Simulation summary

Q: What does PET-MAD-S 1.6 (machine-learned potential) give for the (100) surface of CaPdPtGe2 (space group P4/nmm) (6.5 Å film)?
A: The surface energy γ is 1.0 J m-2.

Task: estimate the HSE06 result for the (101) tetragonal lanthanum tantalate surface (space group I4$_1$/a, tetragonal) (4.9 Å slab) (remark: doubtful: it includes the strain energy of another functional's geometry).
Answer: surface energy γ 0.8 J m-2

Q: What does HISS give for the (001) monoclinic ZrCu$_2$S$_3$ surface (space group C2/m, monoclinic) (12.8 Å slab) (remark: doubtful: it includes the strain energy of another functional's geometry)?
A: The surface energy γ is 0.4 J m-2.

Task: estimate the PBEsol result for the (110) orthorhombic ReNbS$_2$Te$_2$ surface (space group Imm2, orthorhombic) (15.3 Å slab).
Answer: surface energy γ 0.6 J m-2

Q: What does PET-OMAD-S (machine-learned potential) give for the (110) surface of Mg4La2PtAg (space group Amm2) (3.9 Å film)?
A: The surface energy γ is 0.8 J m-2.

Q: What does PBEsol give for the (11$\bar{2}$0) trigonal Zn$_2$HgMgTe$_4$ surface (space group P3m1, trigonal) (4.4 Å slab)?
A: The surface energy γ is 0.2 J m-2.

Q: What does PBEsol give for the (010) monoclinic VTi$_2$N$_3$ surface (space group P2$_1$/m, monoclinic) (5.9 Å slab)?
A: The surface energy γ is 2.8 J m-2.

Task: estimate the r2SCAN+rVV10 result for the (11$\bar{2}$0) hexagonal SnTi$_4$C$_2$Se surface (space group P$\bar{6}$m2, hexagonal) (8.0 Å slab).
Answer: surface energy γ 2.3 J m-2